DFT results

Task: estimate the r2SCAN+rVV10 result for monoclinic VCl₂·2H₂O (space group C2/m, #12).
Answer: computed minimum direct energy gap 2.76 eV

Task: estimate the r2SCAN+rVV10 result for trigonal Cr1 F3 In1 (space group P3₁21, #152).
Answer: net magnetization 0.80 μ_B/atom

Task: estimate the DFT-r2SCAN result for tetragonal Rh2 V1 Zn1 (space group I4/mmm, #139).
Answer: net magnetization 0.00 μ_B/atom

Task: estimate the DFT-r2SCAN result for orthorhombic As2 Cu1 Mn2 Na1 (space group Pmmn, #59).
Answer: net magnetization 0.00 μ_B/atom

Q: What does DFT-PBE give for YOs4B4 (space group P42/n)?
A: The formation energy per atom is -0.38 eV per atom.

Q: What does r2SCAN+U give for tetragonal F8 H2 Mn5 (space group P4₂/mnm, #136)?
A: The maximum altermagnetic splitting ΔE_max is 0.39 eV, the avg. altermagnetic splitting ΔE_avg is 0.116 eV and the energy of the lowest non-altermagnetic order relative to the lowest altermagnetic order is 0.4 meV per magnetic atom.

Q: What does DFT-r2SCAN give for tetragonal Cd2 F6 Hg1 (space group I4/mmm, #139)?
A: The volume per atom is 13.4 Å³ per atom.

Task: estimate the the Bethe-Salpeter equation (on r2SCAN's bands) result for tetragonal Li₂TiSiO₅ (lithium titanium silicate) (space group P4/nmm, #129).
Answer: Eb^BSE (lowest singlet exciton) 1.656 eV, E(first bright exciton) − E(S1) 457 meV, energy of the first non-dark singlet exciton relative to the lowest singlet 457 meV, total oscillator strength of the first bright excitonic transition 1.54 per nm³, oscillator strength f of the lowest-energy bright exciton, maximized over light polarization 2.3 per nm³ and exciton singlet–triplet splitting 308.2 meV

Q: What does r2SCAN+rVV10 give for monoclinic Cd1 Fr2 Po4 Th1 (space group C2, #5)?
A: The formation energy per atom is -0.86 eV per atom.

Task: estimate the r2SCAN+U result for monoclinic Cr1 K1 O4 Rb2 (space group P2₁, #4) (remark: the magnetic order is undecided).
Answer: net magnetization 0.12 μ_B/atom

Task: estimate the r2SCAN+rVV10 result for Rb2PtSe2 (space group Immm).
Answer: volume per atom 28.7 Å³ per atom

Task: estimate the r2SCAN+U result for tetragonal F4 Ni1 Tl1 (space group I4₁/a, #88).
Answer: net magnetization 0.00 μ_B/atom

Q: What does r2SCAN+rVV10 give for rhombohedral Ca1 Cl1 O1 (space group R3̄m, #166) (no spin)?
A: The volume per atom is 19.1 Å³ per atom.

Q: What does DFT-HSE06 give for monoclinic F6 Fe2 Li1 Na1 (space group Pc, #7)?
A: The computed minimum direct energy gap is 3.67 eV.

Q: What does DFT-r2SCAN give for hexagonal B6 Hf1 Ta1 Ti1 (space group P6₃/mmc, #194)?
A: The computed VBM–CBM gap is 0.00 eV.

Task: estimate the DFT-PBE result for LiAu4 (space group I4/m).
Answer: computed VBM–CBM gap 0.00 eV